With DFT-r2SCAN, we obtain for an O atom (neighbours Zn at 1.85 Å (which has 4 O), Zn at 1.98 Å (4 O), Zn at 2.00 Å (4 O), In at 2.26 Å (6 O); 2.45 Å from the defect) at interstitial H (charge 0; as H on metal; nearest metals Zn at 1.8 Å, Zn at 2.4 Å, Ga at 2.4 Å, In at 2.5 Å and In at 2.9 Å) in amorphous InGaZnO4 (remark: a learned potential made the glass; this form is never the stable one in HSE06) a net s spin on the atom (in its PAW sphere) of 0.003 electrons and a net p spin on the atom (in its PAW sphere) of 0.082 electrons.